Computed values

When V<sub>3</sub>Au (Pm-3m, cubic) is calculated with PET-OMAD-S (machine-learned potential), the formation energy is 0.0 eV/atom. When C6H6N2O2Te (P-1) (at 0.5 GPa) is calculated with r2SCAN+D3(BJ), the calculated electronic band gap is 2.3 eV. We ran SevenNet-l3i5 (machine-learned potential) on ordered Hg<sub>0.2</sub>Zn<sub>0.8</sub>S<sub>0.4</sub>Se<sub>0.6</sub> (R3m, rhombohedral) (-0.8% isotropic strain within the (10-10) plane) and found that its E<sub>strain</sub> is 0.848 meV per atom and its average in-plane stress (tensile positive) is -0.723 GPa. When CoPt<sub>2</sub>Ni<sub>9</sub> (P-3m1, trigonal) (+1% isotropic strain within the (0001) plane) is calculated with DFT-PBEsol, the mean atomic volume is 11 Å3/atom. When AsSnPS<sub>6</sub> (R3, rhombohedral) is calculated with PBEsol+D3(BJ), the calculated smallest direct gap is 0.680 eV. We ran TM on PtNi<sub>7</sub> (Cmmm, orthorhombic) (+2.4% isotropic strain within the (001) plane) and found that its N(E) within ~0.2 eV of E<sub>F</sub> is 1.388 states/eV per atom, its spin polarisation near the Fermi level is -77.50 % and its largest on-site spin moment is 0.717 μ_B. When C<sub>12</sub>F<sub>8</sub>N<sub>4</sub>O<sub>2</sub> (C2/m, monoclinic) is calculated with HSE06+D3(BJ), the calculated smallest direct gap is 2.302 eV. We ran optB88-vdW on BaZnO2 (P3121) (-1.6% biaxial strain in the (10-10) plane) and found that its calculated electronic band gap is 2.6 eV. We ran rVV10 on CCl<sub>3</sub>F<sub>3</sub>Si (C2/m, monoclinic) (under an applied pressure of 1.5 GPa) and found that its lowest zone-center optical phonon frequency (negative if imaginary) is 18.24 cm-1. We ran r2SCAN+D3(BJ) on Cu<sub>6</sub>SnO<sub>8</sub> (Fm-3m, cubic) and found that its formation energy is -0.9 eV/atom. When SrPb<sub>5</sub>Te<sub>6</sub> (C2/m, monoclinic) (-1.5% isotropic strain within the (001) plane) is calculated with hybrid DFT (HSE06), the calculated electronic band gap is 1.5 eV. We ran DFT-PBEsol on Sn3Ge (I-42d) and found that its mean atomic volume is 25 Å3/atom. We ran MACE-MPA-0 (machine-learned potential) on Ti<sub>3</sub>Cr<sub>2</sub> (R-3m, rhombohedral) and found that its Voigt–Reuss–Hill shear modulus is 45.81 GPa, its Young's modulus E in the Hill approximation is 123.2 GPa, its elastic stiffness coefficient c<sub>11</sub> is 197.2 GPa, its elastic stiffness coefficient c<sub>12</sub> is 97.97 GPa, its elastic stiffness coefficient c<sub>13</sub> is 99.54 GPa and its elastic stiffness coefficient c<sub>33</sub> is 200.3 GPa. We ran MACE-MPA-0 (machine-learned potential) on YNi<sub>4</sub>InAl<sub>2</sub> (R-3m, rhombohedral) and found that its formation energy is -0.4 eV/atom. When Au<sub>2</sub>ZnIn<sub>3</sub> (Pn-3m, cubic) (same cell size and shape as Au<sub>2</sub>Al<sub>3</sub>Zn) is calculated with HSE12s (remark: doubtful), the N(E) within ~0.4 eV of E<sub>F</sub> is 0.298 states/eV per atom. We ran DFT (r2SCAN) on cubic NaTaO3 (Pm-3m) (remark: doubtful) and found that its average electron effective mass is 0.42 m_e. We ran DFT-PBEsol on Ba<sub>2</sub>YInAg<sub>2</sub>S<sub>2</sub>Se<sub>4</sub> (C2/m, monoclinic) (-0.75% [100] uniaxial strain) and found that its average electron effective mass is 0.18 m_e. We ran HSE06+D3(BJ) on C<sub>7</sub>H<sub>10</sub>O<sub>5</sub> (P2<sub>1</sub>, monoclinic) (under an applied pressure of 1.5 GPa) and found that its calculated smallest direct gap is 6.350 eV. We ran DFT (r2SCAN) on Hf<sub>4</sub>Fe<sub>3</sub>Pt (P4/mmm, tetragonal) (remark: without LO-TO splitting) and found that its ω<sub>max</sub>(Γ) is 248 cm-1. We ran DFT-PBEsol on FeCuSi (P6<sub>3</sub>/mmc, hexagonal) (remark: not the ground state; without LO-TO splitting) and found that its ω<sub>max</sub>(Γ) is 386 cm-1. We ran HSE06+D3(BJ) on H2TeNF5 (P2_1, no. 4) and found that its calculated smallest direct gap is 4.720 eV. When Cd2ZnS3 (P3m1) is calculated with Stillinger-Weber (force field), the bulk modulus B is 74 GPa. When RbCaClBr2 (Cmcm) (on the lattice of KCaClBr2) is calculated with PBE0, the calculated smallest direct gap is 6.897 eV. We ran DFT-PBEsol on Hf<sub>2</sub>VAl (P4/mmm, tetragonal) (same cell size and shape as Hf<sub>2</sub>VIn) and found that its magnetic moment is 0.1 μ_B/atom. When Ag4CuCl5 (R3m) (+0.8% biaxial strain in the (0001) plane) is calculated with hybrid DFT (HSE06), the lattice parameter a is 4.156 Å, the unit cell dimension c is 52.20 Å, the mass per unit volume is 4.290 g/cc, the mean NN distance is 2.528 Å, the minimum distance from Cl to its nearest neighbors is 2.351 Å and the maximum distance from Cl to its first-shell neighbors is 2.613 Å. We ran DFT-PBEsol on MnFe<sub>5</sub>Ga<sub>4</sub> (P4/mmm, tetragonal) and found that its lattice parameter a is 2.831 Å, its unit cell dimension c is 14.24 Å, its mass per unit volume is 8.921 g/cc and its mean NN distance is 2.448 Å. When In2Bi2Se5 (P-3m1) is calculated with rev-vdW-DF2, the formation energy is -0.4 eV/atom. When TaPd7 (I4/mmm) (+3% biaxial strain in the (110) plane) is calculated with GFN1-xTB (tight binding), the E<sub>strain</sub> is 20.05 meV per atom and the average in-plane stress (tensile positive) is 6.846 GPa. We ran r2SCAN+SOC on HfTa<sub>2</sub>Ge<sub>2</sub> (P4/mbm, tetragonal) (-1% [110] uniaxial strain) and found that its N(E) within ~0.2 eV of E<sub>F</sub> is 0.220 states/eV per atom. We ran LDA+U on Cu<sub>2</sub>SiSe<sub>3</sub> (Cc, monoclinic) and found that its calculated electronic band gap is 0.6 eV. When Co<sub>2</sub>NiCu<sub>2</sub> (R-3m, rhombohedral) is calculated with r2SCAN-L, the magnetic moment is 0.8 μ_B/atom. When Cd<sub>3</sub>Y<sub>3</sub>RhCuZn (P-62c, hexagonal) (same cell size and shape as Mg<sub>3</sub>Y<sub>3</sub>RhCuZn) is calculated with DFT (r2SCAN), the N(E) within ~0.4 eV of E<sub>F</sub> is 0.617 states/eV per atom.